crystal & system & functional & remark & result \\
\hline
monoclinic (P21/c) HfO2 with Fe on 12.5% of the cation sites and compensating vacancies on 3.12% of the O sites & stress-free, one quasi-random Hf28Fe4O62 cell & r²SCAN+rVV10 & - & mean atomic charge of Fe from Bader analysis 1.87 e; mean atomic charge of Hf from Bader analysis 2.71 e; mean atomic charge of O from Bader analysis -1.35 e \\
antipolar orthorhombic Pbca HfO2 with an iron cation fraction of 18.8% and a compensating oxygen-vacancy concentration of 4.69% of O sites & relaxed lattice parameters and positions (zero stress), one Hf26Fe6O61 SQS, no configurational averaging & r²SCAN+rVV10 & - & mean atomic charge of Fe from Bader analysis 1.85 e; mean atomic charge of Hf from Bader analysis 2.72 e; mean atomic charge of O from Bader analysis -1.34 e \\
antipolar orthorhombic Pbca ZrO2 with an iron cation fraction of 18.8% and a compensating oxygen-vacancy concentration of 4.69% of O sites & relaxed lattice parameters and positions (zero stress), one Zr26Fe6O61 SQS, no configurational averaging & r²SCAN+rVV10 & - & mean atomic charge of Fe from Bader analysis 1.84 e; mean atomic charge of Zr from Bader analysis 2.68 e; mean atomic charge of O from Bader analysis -1.32 e \\
Hf0.5Zr0.5O2 in the tetragonal P42/nmc structure with Fe replacing 18.8% of the cations, charge-balanced by vacancies on 4.69% of the O sites & relaxed lattice parameters and positions (zero stress), one Hf13Zr13Fe6O61 SQS, no configurational averaging & r²SCAN+rVV10 & the tetragonal cell is distorted, and is tetragonal only on average & mean atomic charge of Fe from Bader analysis 1.86 e; mean atomic charge of Hf from Bader analysis 2.73 e; mean atomic charge of Zr from Bader analysis 2.68 e; mean atomic charge of O from Bader analysis -1.34 e \\
antipolar orthorhombic Pbca Hf0.5Zr0.5O2 with an iron cation fraction of 6.25% and a compensating oxygen-vacancy concentration of 1.56% of O sites & relaxed lattice parameters and positions (zero stress), one Hf15Zr15Fe2O63 SQS, no configurational averaging & r²SCAN+rVV10 & - & mean atomic charge of Fe from Bader analysis 1.86 e; mean atomic charge of Hf from Bader analysis 2.72 e; mean atomic charge of Zr from Bader analysis 2.69 e; mean atomic charge of O from Bader analysis -1.35 e \\